When Re on AlGaAs2(110) is calculated with DFT-r2SCAN, the interface energy per unit area is 1.78 J m-2. We ran HSE06 with spin–orbit coupling on the In$_{0.875}$Ga$_{0.125}$As$_{0.875}$P$_{0.125}$/indium phosphide interface on InP(001) and found that its conduction-band edge of InP above that of In$_{0.875}$Ga$_{0.125}$As$_{0.875}$P$_{0.125}$ is 0.403 eV, its valence-band edge of In$_{0.875}$Ga$_{0.125}$As$_{0.875}$P$_{0.125}$ above that of InP is 0.496 eV, its calculated band gap E$_{g}$ of In$_{0.875}$Ga$_{0.125}$As$_{0.875}$P$_{0.125}$ is 0.485 eV and its calculated band gap E$_{g}$ of InP is 1.384 eV. When the InGaAs (In content 43.75%)/In$_{0.4375}$Al$_{0.5625}$As$_{0.0625}$P$_{0.9375}$ interface on GaAs(001) is calculated with HSE06 with spin–orbit coupling, the conduction-band edge of In$_{0.4375}$Al$_{0.5625}$As$_{0.0625}$P$_{0.9375}$ above that of In$_{0.4375}$Ga$_{0.5625}$As is 0.474 eV, the valence-band edge of In$_{0.4375}$Ga$_{0.5625}$As above that of In$_{0.4375}$Al$_{0.5625}$As$_{0.0625}$P$_{0.9375}$ is 0.889 eV, the calculated band gap E$_{g}$ of In$_{0.4375}$Ga$_{0.5625}$As is 0.784 eV and the calculated band gap E$_{g}$ of In$_{0.4375}$Al$_{0.5625}$As$_{0.0625}$P$_{0.9375}$ is 2.147 eV. We ran r2SCAN+rVV10 with HSE06 band edges on Cu(001) on HfO2(210) (polar orthorhombic hafnia structure) and found that its n-type Schottky barrier is 2.69 eV.